DFT results

With PBEsol on HSE06 geometries, we obtain for interstitial H (charge +1; 5.4 Å into the amorphous SiO2 from the interface; nearest its centre are H at 0.0 Å, O at 1.0 Å and O at 2.1 Å) in a stack of model structure 2 for the SiO2-on-Si(001) system (remark: atoms' shifts narrowly missed their lab check; one small model of the interface) an initial-state O 1s binding-energy shift caused by the defect (one atom 2.8 Å from the defect's centre, the higher in value of 2 sorts there) of 1.25 eV, an initial-state Si 2p binding-energy shift caused by the defect (one atom 2.9 Å from the defect's centre) of 1.02 eV, an initial-state Si 2p binding-energy shift caused by the defect (one atom 3.1 Å from the defect's centre) of 0.82 eV, an initial-state O 1s binding-energy shift caused by the defect (one atom 3.1 Å from the defect's centre) of 1.14 eV, an initial-state O 1s binding-energy shift caused by the defect (one atom 3.3 Å from the defect's centre) of 0.73 eV and an initial-state O 1s binding-energy shift caused by the defect (mean over 3 atoms 3.4 Å from the defect's centre) of 1.18 eV.